r2SCAN predicts that a (100) surface slab of LaAg₂Zn₂ (slab thickness of about 8 Å, indexed in the ordered cell, Ag atoms nearest the surface replaced with Au) has a N(E) within ~0.2 eV of EF of 0.572 states/eV per atom. r2SCAN gives a (001) surface slab of MoNiB₂ (slab thickness of about 13 Å, indexed in the ordered cell, Ni atoms nearest the surface replaced with Co) a N(E) within ~0.2 eV of EF of 0.371 states/eV per atom, a spin polarization near EF of -14.87 % and a largest atomic spin magnetic moment of 1.260 μB. r2SCAN predicts that tetragonal Sc₃Rh₂Al (space group P4/mmm, No. 123) (remark: doubtful) has a N(E) within ~0.2 eV of EF of 0.408 states/eV per atom. SOGGA gives monoclinic indium(I) selenide (space group C2/m, No. 12) a N(E) within ~0.2 eV of EF of 0.191 states/eV per atom.